DFT results

According to DFT-r2SCAN, volume diffusion of oxygen in ruthenium (remark: this method missed its lab check) has an activation enthalpy of diffusion, including any defect formation enthalpy of 1.13 eV.